DFT results

Q: What does r²SCAN+rVV10 give for the band of the rock of CH3 bonded to Si (the 3rd highest in wavenumber of 3 such; 4 modes per cell) on silylated amorphous SiO2 at coverages of 2.1 nm⁻² for OSi(CH3)3 and 2.1 nm⁻² for OH (computational cell 1.5 nm² in area) (remark: such values missed their lab check in r2SCAN+rVV10; one small patch, and a learned potential made the glass)?
A: The lowest harmonic frequency in the band is 664 cm⁻¹ and the upper end of the band's harmonic frequency range is 698 cm⁻¹.